DFT results

Within HSE, Cs4Y3NpS8 [R-3m] is found to have a calculated energy gap of 1.82 eV.
FrK2H3 [P-3m1] was studied in HSE, where its calculated energy gap equals 3.26 eV.
PtCu2Au2 [Cmmm] was studied in HSE, where its calculated energy gap equals 0.00 eV.
Ni(BF4)F [C2/c] was studied in HSE, where its calculated energy gap equals 5.81 eV.